Relaxed structures from a DFT study of Co on Si's site at the perfect 60° dislocation in Si (Fd-3m)

They can include metastable forms and reference structures, such as a clean host or a free molecule. Learned potentials proposed many of the starting structures, and made any amorphous part.

The defect in the perfect supercell (CoSi575, net moment 1 μB), relaxed in r2SCAN:
576
Lattice="20.0042 -18.8602 0 20.0042 18.8602 0 0 0 15.3993" pbc="T T T"
Si 22.226 -15.718 -0.001
Si 22.23 -13.359 0
Si 17.783 -12.574 -0.001
Si 24.454 -12.572 0.002
Si 11.114 -10.216 -0.002
Si 17.785 -10.216 -0.001
Si 24.458 -10.214 0.001
Si 13.337 -9.43 -0.001
Si 20.008 -9.43 0
Si 26.684 -9.428 0.003
Si 13.337 -7.073 0
Si 20.011 -7.072 0
Si 8.889 -6.287 0
Si 15.561 -6.287 0
Si 22.235 -6.286 -0.001
Si 8.889 -3.93 0
Si 15.56 -3.93 0.001
Si 22.231 -3.929 -0.001
Si 4.441 -3.144 -0.001
Si 11.113 -3.145 0.001
Si 17.783 -3.144 0.001
Si 4.443 -0.787 -0.001
Si 11.113 -0.787 0.002
Si 17.782 -0.786 0.002
Si 6.666 -0.002 0
Si 13.336 -0.002 0.003
Si 20.005 0 0.001
Si 6.667 2.356 0.001
Si 13.336 2.356 0.004
Si 20.004 2.358 0.002
Si 8.889 3.14 0.003
Si 15.558 3.142 0.005
Si 22.226 3.144 0
Si 8.891 5.496 0.005
Si 15.558 5.499 0.008
Si 22.225 5.501 0.001
Si 11.113 6.277 0.009
Si 17.78 6.286 0.005
Si 24.448 6.287 -0.001
Si 11.119 8.631 0.013
Si 17.777 8.643 0.005
Si 24.447 8.645 0
Si 13.346 9.389 0.037
Si 20 9.43 0.003
Si 26.67 9.43 -0.001
Si 19.995 11.787 0.001
Si 26.669 11.788 -0.001
Si 22.219 12.573 0
Si 18.892 -15.718 1.923
Si 18.895 -13.36 1.923
Si 25.562 -13.361 1.927
Si 14.448 -12.575 1.922
Si 21.118 -12.573 1.925
Si 14.449 -10.217 1.923
Si 21.121 -10.215 1.925
Si 27.787 -10.219 1.93
Si 10.002 -9.43 1.924
Si 16.673 -9.43 1.924
Si 23.345 -9.429 1.925
Si 10.001 -7.073 1.925
Si 16.674 -7.073 1.925
Si 23.355 -7.072 1.92
Si 30.012 -7.077 1.931
Si 12.225 -6.287 1.925
Si 18.897 -6.286 1.925
Si 25.584 -6.286 1.917
Si 32.233 -6.307 1.913
Si 5.553 -3.93 1.924
Si 12.225 -3.93 1.926
Si 18.895 -3.929 1.926
Si 25.568 -3.93 1.92
Si 32.229 -3.949 1.895
Si 34.446 -3.151 1.913
Si 7.777 -3.145 1.925
Si 14.448 -3.144 1.926
Si 21.118 -3.143 1.924
Si 27.79 -3.146 1.916
Si 1.106 -0.789 1.922
Si 7.777 -0.787 1.925
Si 14.447 -0.787 1.928
Si 21.116 -0.785 1.925
Si 27.787 -0.789 1.917
Si 34.449 -0.792 1.916
Si 3.33 -0.002 1.923
Si 10.001 -0.002 1.927
Si 16.67 -0.001 1.928
Si 23.339 0 1.923
Si 30.013 -0.016 1.905
Si 36.671 -0.003 1.919
Si 30.01 2.347 1.912
Si 3.332 2.356 1.925
Si 10.001 2.355 1.928
Si 16.67 2.357 1.93
Si 23.338 2.358 1.925
Si 36.674 2.355 1.921
Si 5.555 3.142 1.926
Si 12.224 3.138 1.931
Si 18.892 3.143 1.928
Si 25.561 3.144 1.922
Si 32.23 3.141 1.918
Si 12.225 5.494 1.934
Si 18.891 5.501 1.93
Si 25.56 5.502 1.924
Si 32.23 5.499 1.921
Si 7.78 6.284 1.929
Si 14.451 6.268 1.942
Si 21.113 6.287 1.927
Si 27.783 6.287 1.922
Si 21.112 8.644 1.927
Si 27.782 8.645 1.924
Si 10.005 9.425 1.932
Si 16.667 9.426 1.932
Si 23.335 9.43 1.925
Si 16.645 11.783 1.917
Si 23.332 11.788 1.925
Si 18.874 12.57 1.92
Si 25.556 12.573 1.924
Si 18.881 14.927 1.918
Si 21.106 15.714 1.921
Si 14.456 8.618 1.956
Si 20.003 -16.504 3.848
Si 22.226 -15.718 3.849
Si 15.56 -13.36 3.847
Si 17.783 -12.573 3.848
Si 11.114 -10.216 3.848
Si 17.785 -10.216 3.849
Si 13.338 -9.43 3.849
Si 20.009 -9.43 3.85
Si 13.338 -7.073 3.85
Si 20.013 -7.072 3.848
Si 8.887 -6.287 3.85
Si 22.238 -6.287 3.846
Si 8.889 -3.93 3.85
Si 22.231 -3.929 3.848
Si 28.898 -3.932 3.841
Si 35.558 -3.932 3.841
Si 31.122 -3.152 3.824
Si 4.44 -3.145 3.848
Si 24.454 -3.144 3.845
Si 4.442 -0.787 3.849
Si 24.452 -0.787 3.846
Si 31.119 -0.793 3.835
Si 37.783 -0.788 3.845
Si 26.675 -0.001 3.843
Si 33.34 -0.003 3.84
Si 26.673 2.357 3.845
Si 33.341 2.355 3.843
Si 28.897 3.138 3.839
Si 35.563 3.143 3.845
Si 28.896 5.498 3.843
Si 24.447 6.288 3.849
Si 31.118 6.286 3.846
Si 26.669 9.431 3.848
Si 19.991 11.787 3.848
Si 26.667 11.788 3.85
Si 22.216 12.573 3.848
Si 22.22 14.93 3.846
Si 17.776 15.715 3.845
Si 20.001 18.859 3.847
Si 22.228 -13.36 3.85
Si 24.451 -12.574 3.852
Si 24.453 -10.217 3.852
Si 26.675 -9.431 3.853
Si 26.677 -7.074 3.851
Si 15.562 -6.287 3.85
Si 28.898 -6.289 3.852
Si 15.56 -3.93 3.851
Si 11.112 -3.145 3.851
Si 17.783 -3.143 3.851
Si 11.112 -0.787 3.852
Si 17.782 -0.785 3.853
Si 6.665 -0.002 3.85
Si 13.336 -0.003 3.853
Si 20.004 0 3.851
Si 6.667 2.356 3.851
Si 13.336 2.354 3.856
Si 20.003 2.358 3.853
Si 8.89 3.141 3.853
Si 15.56 3.136 3.86
Si 22.226 3.144 3.85
Si 8.891 5.499 3.854
Si 15.561 5.491 3.866
Si 22.224 5.502 3.852
Si 11.114 6.284 3.857
Si 17.78 6.286 3.856
Si 11.114 8.641 3.859
Si 17.779 8.644 3.857
Si 24.446 8.645 3.85
Si 13.336 9.425 3.865
Si 20.001 9.43 3.854
Si 13.335 11.782 3.855
Si 15.553 12.571 3.851
Si 18.893 -15.717 5.773
Si 18.895 -13.359 5.774
Si 25.562 -13.36 5.777
Si 14.449 -12.573 5.772
Si 21.117 -12.573 5.775
Si 14.45 -10.215 5.773
Si 21.119 -10.216 5.775
Si 27.786 -10.216 5.779
Si 10.002 -9.43 5.773
Si 16.674 -9.43 5.774
Si 23.342 -9.43 5.777
Si 10.001 -7.073 5.774
Si 16.677 -7.073 5.775
Si 23.343 -7.072 5.775
Si 30.008 -7.073 5.778
Si 12.225 -6.287 5.775
Si 18.902 -6.287 5.775
Si 25.564 -6.286 5.775
Si 32.227 -6.286 5.782
Si 5.552 -3.93 5.774
Si 12.225 -3.93 5.775
Si 18.896 -3.93 5.775
Si 25.564 -3.929 5.771
Si 32.228 -3.93 5.757
Si 7.776 -3.144 5.774
Si 14.448 -3.144 5.776
Si 21.119 -3.144 5.774
Si 27.786 -3.143 5.767
Si 34.45 -3.143 5.766
Si 1.109 -0.786 5.772
Si 7.777 -0.787 5.775
Si 14.448 -0.787 5.778
Si 21.117 -0.786 5.774
Si 27.785 -0.786 5.768
Si 34.451 -0.786 5.767
Si 3.332 -0.001 5.774
Si 10.001 -0.001 5.777
Si 16.67 0 5.781
Si 23.34 -0.001 5.772
Si 30.007 0 5.759
Si 36.673 0 5.77
Si 3.334 2.357 5.774
Si 10.001 2.356 5.778
Si 16.67 2.358 5.786
Si 23.338 2.357 5.773
Si 30.007 2.358 5.765
Si 36.675 2.358 5.771
Si 5.556 3.143 5.776
Si 12.224 3.142 5.78
Si 18.892 3.144 5.779
Si 25.561 3.144 5.77
Si 32.23 3.144 5.768
Si 12.224 5.5 5.783
Si 18.89 5.503 5.782
Si 25.56 5.501 5.772
Si 32.23 5.501 5.771
Si 7.78 6.286 5.779
Si 14.446 6.288 5.787
Si 21.113 6.288 5.778
Si 27.783 6.287 5.768
Si 14.444 8.646 5.794
Si 21.111 8.646 5.78
Si 27.783 8.645 5.771
Si 10.004 9.43 5.782
Si 16.666 9.431 5.782
Si 23.334 9.431 5.776
Si 16.664 11.788 5.779
Si 23.327 11.788 5.776
Si 18.886 12.574 5.777
Si 25.553 12.573 5.775
Si 18.888 14.931 5.771
Si 21.111 15.716 5.772
Si 20.005 -16.502 7.698
Si 22.227 -15.716 7.7
Si 15.561 -13.358 7.697
Si 22.229 -13.359 7.7
Si 17.784 -12.572 7.699
Si 24.452 -12.573 7.702
Si 11.114 -10.215 7.697
Si 17.786 -10.215 7.7
Si 24.454 -10.215 7.702
Si 13.338 -9.43 7.698
Si 20.01 -9.429 7.701
Si 26.676 -9.429 7.704
Si 13.338 -7.073 7.699
Si 20.013 -7.072 7.702
Si 26.677 -7.071 7.701
Si 8.888 -6.287 7.699
Si 15.563 -6.287 7.7
Si 22.238 -6.286 7.704
Si 28.898 -6.284 7.701
Si 8.889 -3.929 7.699
Si 15.561 -3.93 7.701
Si 22.23 -3.929 7.699
Si 28.896 -3.927 7.693
Si 35.56 -3.926 7.694
Si 4.442 -3.144 7.699
Si 11.112 -3.144 7.7
Si 17.784 -3.145 7.701
Si 24.452 -3.143 7.696
Si 31.116 -3.137 7.678
Si 4.443 -0.786 7.699
Si 11.113 -0.786 7.702
Si 17.783 -0.788 7.703
Si 24.451 -0.786 7.697
Si 31.117 -0.78 7.685
Si 37.785 -0.785 7.695
Si -0.001 0.001 7.697
Si 6.666 0 7.7
Si 13.336 0 7.703
Si 20.006 0 7.7
Si 26.672 0.001 7.693
Si 33.34 0.003 7.691
Si 6.668 2.357 7.701
Si 13.335 2.358 7.705
Si 20.005 2.357 7.702
Si 26.672 2.359 7.695
Si 33.341 2.36 7.693
Si 8.89 3.144 7.703
Si 22.227 3.143 7.699
Si 28.893 3.149 7.688
Si 35.564 3.145 7.696
Si 15.556 3.15 7.71
Si 8.892 5.502 7.704
Si 15.553 5.512 7.717
Si 22.226 5.501 7.701
Si 28.894 5.505 7.693
Si 11.114 6.289 7.707
Si 17.777 6.29 7.708
Si 24.449 6.287 7.698
Si 31.118 6.288 7.695
Si 11.113 8.647 7.71
Si 17.774 8.648 7.71
Si 24.448 8.645 7.7
Si 13.332 9.438 7.72
Si 19.997 9.432 7.705
Si 26.671 9.429 7.698
Si 13.332 11.794 7.718
Si 19.989 11.789 7.707
Si 26.668 11.787 7.698
Si 15.552 12.577 7.705
Si 22.215 12.574 7.704
Si 22.223 14.931 7.698
Si 17.779 15.718 7.696
Si 18.894 -15.715 9.623
Si 18.896 -13.357 9.624
Si 25.564 -13.358 9.627
Si 14.449 -12.572 9.622
Si 21.12 -12.571 9.626
Si 14.45 -10.215 9.623
Si 21.123 -10.214 9.627
Si 27.79 -10.213 9.629
Si 10.002 -9.43 9.623
Si 16.673 -9.43 9.625
Si 23.347 -9.428 9.629
Si 10.001 -7.073 9.623
Si 16.674 -7.072 9.625
Si 23.355 -7.071 9.631
Si 30.01 -7.065 9.627
Si 12.225 -6.287 9.624
Si 18.898 -6.287 9.626
Si 25.584 -6.284 9.634
Si 5.554 -3.929 9.624
Si 12.225 -3.93 9.625
Si 18.896 -3.93 9.626
Si 25.564 -3.927 9.621
Si 32.223 -3.914 9.604
Si 7.777 -3.143 9.625
Si 14.448 -3.144 9.626
Si 21.119 -3.143 9.625
Si 27.783 -3.14 9.617
Si 34.449 -3.139 9.616
Si 1.109 -0.786 9.623
Si 7.778 -0.786 9.625
Si 14.448 -0.787 9.627
Si 21.117 -0.786 9.625
Si 27.783 -0.782 9.617
Si 34.451 -0.782 9.616
Si 3.332 0 9.624
Si 10.001 0.001 9.626
Si 16.671 -0.001 9.627
Si 23.34 0 9.623
Si 30.001 0.015 9.604
Si 36.674 0.003 9.62
Si 3.334 2.358 9.625
Si 10.002 2.359 9.628
Si 16.67 2.357 9.629
Si 23.339 2.358 9.624
Si 30.004 2.368 9.613
Si 36.676 2.36 9.621
Si 5.557 3.144 9.626
Si 12.225 3.145 9.63
Si 18.892 3.144 9.627
Si 25.561 3.144 9.621
Si 32.229 3.146 9.618
Si 12.224 5.504 9.633
Si 18.891 5.502 9.629
Si 25.561 5.502 9.623
Si 32.23 5.503 9.621
Si 7.782 6.289 9.629
Si 14.439 6.307 9.645
Si 21.114 6.287 9.626
Si 27.784 6.287 9.621
Si 21.112 8.645 9.628
Si 27.783 8.645 9.623
Si 10.007 9.437 9.635
Si 16.66 9.437 9.638
Si 23.335 9.43 9.625
Si 16.64 11.792 9.642
Si 23.333 11.788 9.625
Si 18.872 12.576 9.636
Si 25.557 12.573 9.624
Si 18.888 14.932 9.622
Si 21.112 15.717 9.623
Si 32.224 -6.268 9.653
Si 14.432 8.675 9.659
Si 20.005 -16.501 11.548
Si 22.229 -15.714 11.55
Si 15.561 -13.357 11.547
Si 17.784 -12.572 11.549
Si 11.114 -10.215 11.548
Si 17.786 -10.215 11.55
Si 13.337 -9.43 11.548
Si 13.337 -7.073 11.549
Si 8.889 -6.287 11.549
Si 15.561 -6.287 11.55
Si 8.889 -3.93 11.549
Si 22.231 -3.928 11.549
Si 28.899 -3.921 11.539
Si 35.561 -3.922 11.543
Si 4.442 -3.144 11.549
Si 11.113 -3.144 11.55
Si 24.453 -3.143 11.547
Si 31.107 -3.106 11.511
Si 4.444 -0.786 11.549
Si 24.451 -0.785 11.547
Si 31.112 -0.757 11.527
Si 37.784 -0.784 11.545
Si -0.001 0.002 11.547
Si 26.674 0.001 11.545
Si 33.34 0.005 11.54
Si 26.672 2.359 11.546
Si 33.342 2.362 11.543
Si 22.227 3.144 11.549
Si 28.895 3.144 11.544
Si 35.564 3.145 11.546
Si 28.895 5.502 11.546
Si 24.449 6.287 11.548
Si 31.118 6.287 11.546
Si 24.448 8.645 11.549
Si 26.671 9.43 11.548
Si 26.669 11.787 11.549
Si 22.22 12.573 11.55
Si 22.222 14.931 11.549
Si 17.78 15.72 11.545
Si 22.232 -13.356 11.551
Si 24.456 -12.569 11.552
Si 24.462 -10.21 11.554
Si 20.009 -9.429 11.551
Si 26.689 -9.422 11.557
Si 20.012 -7.072 11.551
Si 26.709 -7.066 11.563
Si 22.236 -6.286 11.551
Si 28.951 -6.276 11.575
Si 15.56 -3.93 11.55
Si 17.783 -3.144 11.55
Si 11.113 -0.787 11.551
Si 17.782 -0.786 11.551
Si 6.667 0 11.55
Si 13.336 -0.001 11.552
Si 20.005 0 11.55
Si 6.669 2.358 11.551
Si 13.336 2.357 11.553
Si 20.004 2.358 11.551
Si 8.891 3.145 11.553
Si 15.558 3.143 11.553
Si 8.894 5.503 11.554
Si 15.557 5.501 11.557
Si 22.226 5.501 11.551
Si 11.115 6.29 11.557
Si 17.779 6.288 11.554
Si 11.117 8.649 11.562
Si 17.777 8.645 11.557
Si 20 9.43 11.552
Si 13.316 9.483 11.597
Si 19.995 11.788 11.552
Si 15.517 12.586 11.579
Si 13.245 11.869 11.664
Si 32.202 -4.007 13.371
Si 18.891 -15.72 13.473
Si 18.894 -13.361 13.474
Si 25.57 -13.351 13.477
Si 14.449 -12.573 13.472
Si 21.118 -12.574 13.475
Si 14.449 -10.216 13.473
Si 21.121 -10.216 13.475
Si 27.807 -10.198 13.481
Si 10.002 -9.43 13.473
Si 16.673 -9.43 13.474
Si 23.345 -9.429 13.476
Si 10.001 -7.073 13.474
Si 16.674 -7.072 13.475
Si 23.351 -7.072 13.475
Si 30.167 -7.03 13.479
Si 12.225 -6.287 13.474
Si 18.898 -6.287 13.475
Si 25.577 -6.285 13.475
Co 32.272 -6.243 13.544
Si 5.554 -3.93 13.474
Si 12.225 -3.93 13.475
Si 18.895 -3.929 13.475
Si 25.567 -3.927 13.472
Si 34.425 -3.165 13.456
Si 7.777 -3.144 13.474
Si 14.448 -3.144 13.475
Si 21.118 -3.143 13.474
Si 27.789 -3.143 13.467
Si 1.109 -0.786 13.472
Si 7.778 -0.787 13.475
Si 14.448 -0.787 13.476
Si 21.117 -0.786 13.475
Si 27.785 -0.786 13.469
Si 34.44 -0.797 13.464
Si 3.333 0.001 13.474
Si 10.001 -0.001 13.476
Si 16.67 -0.001 13.476
Si 23.339 0 13.473
Si 30.007 0 13.464
Si 36.666 -0.008 13.469
Si 3.336 2.36 13.474
Si 10.002 2.356 13.477
Si 16.67 2.357 13.478
Si 23.338 2.358 13.474
Si 30.007 2.358 13.47
Si 36.671 2.353 13.47
Si 5.561 3.148 13.476
Si 12.225 3.142 13.478
Si 18.892 3.143 13.477
Si 25.561 3.144 13.472
Si 32.229 3.144 13.469
Si 12.225 5.5 13.481
Si 18.891 5.501 13.478
Si 25.56 5.501 13.473
Si 32.23 5.501 13.471
Si 7.793 6.298 13.479
Si 14.447 6.286 13.481
Si 21.114 6.287 13.476
Si 27.783 6.287 13.472
Si 14.442 8.644 13.49
Si 21.112 8.644 13.477
Si 27.783 8.644 13.473
Si 16.663 9.43 13.481
Si 23.335 9.43 13.475
Si 10.038 9.458 13.49
Si 16.655 11.788 13.48
Si 23.333 11.787 13.474
Si 18.881 12.572 13.476
Si 25.557 12.573 13.474
Si 18.885 14.93 13.471
Si 21.109 15.716 13.473
Si 31.135 -3.188 15.349
Si 13.27 11.725 15.349
Si 20.003 -16.505 15.397
Si 15.56 -13.361 15.397
Si 26.706 -7.073 15.387
Si 28.947 -6.285 15.386
Si 28.904 -3.932 15.389
Si 35.539 -3.946 15.383
Si 24.453 -3.143 15.396
Si 24.451 -0.785 15.397
Si 31.126 -0.813 15.374
Si 37.778 -0.793 15.393
Si 26.674 0 15.394
Si 33.339 -0.007 15.389
Si 26.672 2.358 15.396
Si 33.339 2.353 15.392
Si 28.895 3.143 15.394
Si 35.562 3.141 15.395
Si 28.895 5.501 15.397
Si 31.118 6.287 15.396
Si 15.507 12.557 15.385
Si 22.221 14.93 15.397
Si 17.762 15.707 15.392
Si 19.998 18.856 15.396
